Formula; Space group; Functional; Result; experimental value
ordered Cs0.5Li0.5CeS2; Cmcm, orthorhombic; r2SCAN+rVV10; hole mass along the a-axis 30 m0; -
KGe2Cl5; I4/mcm, tetragonal; r2SCAN+rVV10; "in-plane (ab) hole effective mass 2.6 m0; hole mass parallel to the c-axis 3.6 m0"; -
Li2CeAgBi2; P-3m1, trigonal; r²SCAN; "in-plane (ab) hole effective mass 0.84 m0; hole mass parallel to the c-axis 0.40 m0"; -
FrAuS2; Cmcm, orthorhombic; r2SCAN+rVV10; "hole mass parallel to the c-axis 0.54 m0; hole mass along the a-axis 2.2 m0; b-axis hole effective mass 11 m0"; -
LiBH2; Cm, monoclinic; r²SCAN; "b-axis hole effective mass 0.21 m0; effective mass of holes at 6° to the a-axis 4.8 m0; hole mass 6° off the ab-plane normal 14 m0"; -
BaPtP2O7; Pnma; r²SCAN; b-axis hole effective mass 0.19 m0; -
NaBaPtH3; P63/mmc, hexagonal; r²SCAN; "in-plane (ab) hole effective mass 0.75 m0; hole mass parallel to the c-axis 1.4 m0"; -
Ca2CeZrAs4; P2/m, monoclinic; r²SCAN; "b-axis hole effective mass 0.43 m0; effective mass of holes at 4° to the a-axis 0.68 m0; hole mass 4° off the ab-plane normal 1.0 m0"; -
LuBi3O6; R-3, rhombohedral; r²SCAN; "in-plane (ab) hole effective mass 1.6 m0; hole mass parallel to the c-axis 4.5 m0"; -
Ca2InOsO6; P21/c; r²SCAN; "out-of-plane hole effective mass (⊥ ab) 2.0 m0; b-axis hole effective mass 2.7 m0; hole mass along the a-axis 3.4 m0"; -
LiGe2MoO6; C2/c, monoclinic; r2SCAN+U; b-axis hole effective mass 30 m0; -
Co3CrO8; C2/m, monoclinic; r2SCAN+U+rVV10; "effective mass of holes in a direction inclined at 27° to [101] 1.3 m0; b-axis hole effective mass 2.5 m0; effective mass of holes in a direction inclined at 8° to [10−1] 8.9 m0"; -
Rb3Np3ZrSe8; R-3m; r2SCAN+rVV10; in-plane (ab) hole effective mass 0.83 m0; -
C8H8O5; P-1, triclinic; r2SCAN+rVV10; "effective mass of holes in a direction inclined at 17° to [1−1−1] 14 m0; effective mass of holes in a direction inclined at 15° to [11−1] 27 m0; effective mass of holes in a direction inclined at 14° to [111] 37 m0"; -
C2H10GaN; C2/c, monoclinic; r2SCAN+rVV10; "hole eff. mass (7° from c) 4.1 m0; b-axis hole effective mass 4.8 m0; m_h* (7° from a*) 21 m0"; -
RbAgCoCl4; P21/m; r2SCAN+U+rVV10; "b-axis hole effective mass 1.4 m0; effective mass of holes at 13° to the a-axis 32 m0"; -
YNi2PaO6; P21/c, monoclinic; r2SCAN+U; "b-axis hole effective mass 3.3 m0; effective mass of holes in a direction inclined at 21° to [101] 5.4 m0; effective mass of holes in a direction inclined at 16° to [10−1] 7.3 m0"; -
Cs4HCl2F; P2/m; r2SCAN+rVV10; "b-axis hole effective mass 5.7 m0; hole eff. mass (17° from c) 7.8 m0; m_h* (17° from a*) 9.9 m0"; -
Mn3OF5; P-1, triclinic; r2SCAN+U; "effective mass of holes in a direction inclined at 9° to [1−10] 1.6 m0; effective mass of holes in a direction inclined at 23° to [110] 5.4 m0; effective mass of holes in a direction inclined at 11° to [101] 7.9 m0"; -
RbNa2AcCl6; R3, rhombohedral; r2SCAN+rVV10; "in-plane (ab) hole effective mass 9.3 m0; hole mass parallel to the c-axis 22 m0"; -
chalcopyrite CuInS2; -; r²SCAN; "in-plane (ab) hole effective mass 0.98 m0; hole mass parallel to the c-axis 0.98 m0"; hole mass = 1.3 m_e (roquesite, Hall effect)
RbBaSiO3(OH); P21; r²SCAN; "hole eff. mass (20° from c) 2.8 m0; m_h* (20° from a*) 4.2 m0; b-axis hole effective mass 9.0 m0"; -
GaPCl; R-3m, rhombohedral; r2SCAN+rVV10; "in-plane (ab) hole effective mass 0.53 m0; hole mass parallel to the c-axis 15 m0"; -
superfluorous phase B (Mg10Si3O14F4); -; r²SCAN; hole mass parallel to the c-axis 40 m0; -
Rb2TeI4Br2; C2/m, monoclinic; r2SCAN+rVV10; "b-axis hole effective mass 0.94 m0; hole eff. mass (5° from c) 1.4 m0; m_h* (5° from a*) 9.1 m0"; -
RbCoIrCl6; C2; r2SCAN+U+rVV10; "effective mass of holes at 5° to the a-axis 4.4 m0; b-axis hole effective mass 6.4 m0; hole mass 5° off the ab-plane normal 11 m0"; -
Ca3SbN; P63/mmc, hexagonal; r²SCAN; "in-plane (ab) hole effective mass 0.56 m0; hole mass parallel to the c-axis 0.14 m0"; -
Ho2SiAt2; R-3m, rhombohedral; r2SCAN+rVV10; "in-plane (ab) hole effective mass 0.46 m0; hole mass parallel to the c-axis 4.3 m0"; -
NaBaIrF6; P312, trigonal; r²SCAN; hole mass parallel to the c-axis 36 m0; -
Sr2CuO2F2; I4/mmm, tetragonal; r²SCAN; in-plane (ab) hole effective mass 0.33 m0; -
Cs4SnS4; P42/nmc; r2SCAN+rVV10; "in-plane (ab) hole effective mass 3.0 m0; hole mass parallel to the c-axis 2.5 m0"; -
EuPdSbO6; P-31c, trigonal; r²SCAN; "in-plane (ab) hole effective mass 4.8 m0; hole mass parallel to the c-axis 6.4 m0"; -